DFT results

Within DFT-PBEsol, Ag3AsS3 (R3c) (-1.5% uniaxial strain along [0001]) is found to have a mean transverse normal strain of 0.512 %. Within DFT-PBEsol, MnFeCo3Ni3 (P4mm) (+4.5% uniaxial strain along [001]) is found to have a mean transverse normal strain of -1.337 %. cassiterite (SnO2) (-3% uniaxial strain along [001]) was studied in DFT-PBEsol, where its mean transverse normal strain equals 1.122 %. tantalum phosphide (Ta5P6) (P6_3/mcm) (+1% uniaxial strain along [11-20]) was studied in DFT-PBE, where its mean transverse normal strain equals -0.274 %.